Crystal & Space group & Case & Theory & Remark & Result \\
\hline
BaIrRhO6 & P312 & - & r2SCAN-L & - & electronic density of states near the Fermi level (within about 0.4 eV) 0.613 states/eV per atom \\
Y2Hg2In & P4/mbm & - & PET-MAD-S 1.6 (machine-learned potential) & - & mean atomic volume 25.7 Å^3/atom \\
ordered Ba$_{0.25}$Ca$_{0.75}$O & Pm-3m & - & rigid-ion Morse (force field) & - & VRH shear modulus G 48.29 GPa; VRH Young's modulus 122.5 GPa; elastic constant C$_{11}$ 198.1 GPa; elastic constant C$_{12}$ 33.23 GPa; elastic constant C$_{44}$ 33.23 GPa; ν$_H$ 0.269 \\
Ni$_2$ZrSb & P6$_3$/mmc & - & PBEsol & - & enthalpy of formation -0.62 eV per atom \\
ordered Ga$_{0.4}$Al$_{0.6}$N & Imm2 & +2.25% [001]/[100] shear strain & HSE06 & - & average nearest-neighbor distance ⟨d$_{NN}$⟩ 1.894 Å; minimum distance from Al to its nearest neighbors 1.880 Å; maximum first-shell Al–neighbour separation r$_{max}$ 1.904 Å \\
Ti$_2$SiBiTe$_2$ & P-4m2 & - & BEEF-vdW & without LO-TO splitting & highest-frequency Γ mode without LO–TO splitting 263 cm^-1 \\
Cu$_3$Ag$_4$Co & P3m1 & -1.5% (10-10) biaxial strain & PBEsol+DMFT & - & calculated band gap 0.00 eV \\
Ga$_5$In$_2$P$_6$Sb & R3m & +0.75% (0001) biaxial strain & GW (G0W0@r2SCAN) & - & calculated band gap 0.90 eV \\
Ag$_3$C & P6$_3$22 & - & LDA & - & enthalpy of formation 0.99 eV per atom \\
Sn$_3$W$_2$SSe$_9$ & P3m1 & - & HSEsol & - & calculated band gap 0.00 eV \\
C24H12 & P21/c & - & PET-OMAD-S+D3(BJ) (machine-learned potential) & without LO-TO splitting & highest-frequency Γ mode without LO–TO splitting 3096 cm^-1 \\
InGaAl5Sb7 & R3m & - & HSE06 & - & calculated band gap 0.97 eV \\
Ti$_2$HfS$_2$Se$_4$ & P3m1 & - & r2SCAN+D3(BJ) & - & ρ 5.485 g/cc; average nearest-neighbor distance ⟨d$_{NN}$⟩ 2.530 Å; cell length a 3.570 Å; unit-cell parameter c 17.95 Å; average distance from the Ti site to its 6 nearest neighbors 2.530 Å \\
CsHg2TlTe4 & I222 & - & PBEsol+D3(BJ) & doubtful: it relaxed to a cell whose proportions differ from the given one's by over 8% & enthalpy of formation -0.25 eV per atom \\
Ba2Cu2NiO2Se2 & I4/mmm & - & MS1 & doubtful & spin polarisation of the electronic states near the Fermi level 12.03 %; maximum atom-resolved spin moment 0.405 μ_B \\
AuTaBr6 & R-3 & at 2 GPa & PBEsol & - & calculated min. direct gap 0.777 eV \\